First-principles data

formula & system & theory & remark & result \\
\hline
amorphous SiO2 with 4.1 OH per nm² & reaction O-H* + MoO2Cl2 → O-MoO2Cl* + HCl at a full inhibitor layer of trimethoxy(propyl)silane (bound by Si(nPr)(OMe)3 + H* → SiC5H13O2* + CH4O; 2.8 per nm²), less one molecule per cell,, 1.45 nm² cell, gas at 10 Pa & transition-state theory on HSE06-D3(BJ)//r²SCAN+rVV10 & not checked against measurements; one patch of a glass that a learned potential made; the slab has a lower form; with estimated vibrations & log10 of the site-normalised net rate (s⁻¹) at 250 °C, parallel reactions not considered -0.3; log10 of the site-normalised net rate (s⁻¹) at 400 °C, parallel reactions not considered -0.4; log10 of the site-normalised net rate (s⁻¹) at 550 °C, parallel reactions not considered -0.3 \\
a-Al$_{2}$O$_{3}$ (7.2 OH/nm²) & reaction C3H9Si* + H2 → C3H10Si + H* at a full inhibitor layer of chlorotrimethylsilane (bound by SiMe3Cl + H* → SiC3H9* + HCl; 2.7 per nm²), 1.11 nm² supercell, gas pressure 10 Pa & transition-state theory on HSE06-D3(BJ)//r²SCAN+rVV10 & r2SCAN+rVV10 missed its lab check on layers' densities and losses; one patch of a glass that a learned potential made; the slab has a lower form; with estimated vibrations & log10 of the site-normalised net rate (s⁻¹) at 150 °C, parallel reactions not considered -24.9; log10 of the site-normalised net rate (s⁻¹) at 250 °C, parallel reactions not considered -19.6; log10 of the site-normalised net rate (s⁻¹) at 350 °C, parallel reactions not considered -16.1; log10 of the site-normalised net rate (s⁻¹) at 450 °C, parallel reactions not considered -13.5 \\